We ran PBEsol on the band of the O-H stretch of weakly hydrogen-bonded OH bonded to Ga (one mode per cell) on amorphous InGaZnO4 with 6.9 OH per nm² (1.2 nm² cell) (remark: not checked against measurements; one small patch, and a learned potential made the glass; rough, from few k-points) and found that its total in-plane IR intensity per cell (both components added) is 420 km/mol.
We ran r2SCAN+rVV10 on an N atom (in C6H19AlN3; bonded to 2 C and Al; accepting an H bond from O) of reacted Al(NMe2)3 (turned into C6H19AlN3 (with H from the slab, on O)) on α-cristobalite SiO2(101) surface with 4.9 single silanol groups per nm² (coverage 0.61 per nm²) (remark: other products may be lower) and found that its nitrogen–carbon bond length is 1.46 Å, its nitrogen–aluminum bond length is 1.86 Å, its H···A distance as acceptor A in O–H···A is 1.54 Å and its height relative to the topmost heavy atom of the surface before adsorption is 1.7 Å.